crystal & case & method & Mg 3s character of the excess-electron orbital in the relaxed anion [%] & Cl 3p character of the excess-electron orbital in the relaxed anion [%] & proportion of the added electron's orbital lying outside the occupied shells of the free atoms at the optimized anion geometry [%] & √⟨r²⟩ of the excess-electron orbital at the anion's equilibrium structure [angstrom] \\
\hline
gaseous MgCl(NHtBu) & name: (tert-butylamido)chloromagnesium & ωB97M-V//ωB97X-D3(BJ) & 58 & 5 & 29 & 2.5 \\